r2SCAN+rVV10 gives a neutral Cu-site vacancy (V_Cu) in Rb2CuNbTe4 in Fddd a total magnetic moment difference (cell with one vacancy minus perfect cell) of 0.00 μB.
Experiment gives Pb2O3 (P21/c) a formation enthalpy of -1.019 eV/atom (298 K). r2SCAN predicts that lead sesquioxide in P-31m has an enthalpy of formation of -1.06 eV/atom.
r2SCAN predicts that Sr2Si3O8 in P21/c has a calculated E_gap of 5.04 eV.
r2SCAN predicts that the (1 1 0) face of Cd2PI in I-42d has a surface energy of 0.34 J m⁻².
r2SCAN predicts that CdSc4Hf(AsO4)6 in Imm2 has an enthalpy of formation of -2.30 eV/atom.
r2SCAN gives the (100) surface of MgZnS2 in Pna21 a surface energy of 0.56 J m⁻².
r2SCAN predicts that NbGa2Al in I4/mmm has a ρ of 6.93 g cm⁻³, an energy relative to competing phases of 51 meV atom⁻¹, an E_coh of 4.30 eV/atom and a N(EF) of 0.14 per eV per atom.
r2SCAN+U, scaled to measurement gives KAg3Zn2Cl8 in P21/m a Mn²⁺ emission energy (r2SCAN+U) of 2.32 eV.
r2SCAN gives the (3 1 0) face of Ag3TaO4 in I-43m an IP of 5.68 eV.
r2SCAN+rVV10 gives NaScBi in I4/mmm a maximum local magnetic moment of 0.54 μB, a magnetisation μ0M of 0.12 T, a Fermi-level spin polarization magnitude of 60 % and a min(E_non-FM) − EFM of 24 meV per magnetic atom.
r2SCAN+rVV10 predicts that Pb2Bi25ThAsSe27 in Cm has a ρ of 7.98 g cm⁻³, an energy relative to competing phases of 47 meV atom⁻¹, an E_coh of 3.13 eV/atom and a N(EF) of 0.18 per eV per atom.
r2SCAN gives TiCo3Al2 in P-3m1 an atomic volume of 11.9 Å³/atom.